DFT results

LDA+U predicts that hexagonal delafossite CuScO$_2$ (-3% uniaxial strain parallel to [1$\bar{1}$00]) has an orientationally averaged electronic relative permittivity ε$_r$,∞ of 5.342 and a long-wavelength refractive index n$_∞$ averaged over polarisation directions of 2.311.
r2SCAN gives Mg2CuInS4 [I-42m] an orientationally averaged electronic relative permittivity ε$_r$,∞ of 5.423 and a long-wavelength refractive index n$_∞$ averaged over polarisation directions of 2.329.
EV93 predicts that RbHI$_2$ [I4/mcm, no. 140] has an orientationally averaged electronic relative permittivity ε$_r$,∞ of 3.177, a long-wavelength refractive index n$_∞$ averaged over polarisation directions of 1.782 and a birefringence n$_∥$ − n$_⊥$ relative to the optic axis of -0.265.
r2SCAN+D3(BJ)-ATM gives Nb$_3$AgO$_8$ [C2/c, no. 15] an orientationally averaged electronic relative permittivity ε$_r$,∞ of 5.797 and a long-wavelength refractive index n$_∞$ averaged over polarisation directions of 2.408.